GaAlP2 (gallium aluminum phosphide) in P21/m, monoclinic, neutral Ga antisite on the Al site (Ga(Al)), periodic cell with 32 atoms by r²SCAN => mean outward shift of the defect site's first shell of neighbours -0.008 Å, largest shift of a host atom 0.017 Å
CuSe2 (copper selenide) in P63/mmc, hexagonal, (10-10) slab, film 9.8 angstroms in thickness by GGA-PBEsol => surface energy 0.2 J/m²
SrAl4O7 (strontium aluminum oxide) in C2/c, monoclinic, Mn at the Al position (Mn(Al)) (site 1 of 2), substituted fraction x = 1/8 by r2SCAN+rVV10 => substitution energy 3.8 eV
BaInAuGe2 (barium indium gold germanide) in I4mm, tetragonal by r²SCAN => lattice constant a 4.787 Å, lattice constant c 10.76 Å
K2PbSeTe in P21/m, (010) surface, 6.8 Å film by r²SCAN => electron affinity 1.8 eV
TiTa2Te4 in C2/m, (110) surface, 10.4 Å film by GGA-PBEsol => density of states within about 0.2 eV of the Fermi level 0.610 states/eV per atom, spin polarisation near the Fermi level 6.92 %, largest spin moment on one atom 0.739 μB
ZrCoC in P-62m, neutral Co vacancy, 27-atom cell, from the pure elements by BEEF-vdW (remark: doubtful: it includes the strain energy of another functional's geometry) => formation energy 0.6 eV
BiAlTe3 (bismuth aluminum telluride) in P21/m, monoclinic, (001) slab, film 21.4 angstroms in thickness by HSE => mean distance to the nearest neighbour 2.741 Å, distance between the film's outermost nuclei 19.59 Å, shortest distance between two atoms 2.543 Å
CdZn3S2Te2 in P3m1, trigonal by PET-MAD-S 1.6 (machine-learned potential) => bulk modulus 55 GPa
TiTaNi2AlSi3 in Pmm2, orthorhombic by LDA => computed band gap 0.0 eV
Pd-Ni-In compound PdNi3In6 in P3m1, trigonal, (11-20) slab, film 6.6 angstroms in thickness by r²SCAN => surface energy 1.0 J/m²
ZrTa2C (zirconium tantalum carbide) in Cmmm, orthorhombic by MGGAC => density of states within about 0.2 eV of the Fermi level 0.521 states/eV per atom, mean Fermi velocity 4.241 10⁵ m/s